DFT results

[r2SCAN] monoclinic LaSc4InN6 (#12): length of lattice vector a = 5.682 Å, unit cell dimension b = 10.15 Å, c-axis length = 5.664 Å, mass per unit volume = 5.548 g cm⁻³, mean nearest-neighbour distance = 2.213 Å, average distance from In to its 2 nearest neighbors = 2.198 Å
[r2SCAN+rVV10] WSTe (P-6m2): length of lattice vector a = 3.341 Å, c-axis length = 26.75 Å
[LDA] 3R-molybdenum(IV) selenide: cell volume per atom = 19.7 Å³/atom
[mBJ] thenardite (disodium sulfate) (#70): electron band mass = 0.65 m_e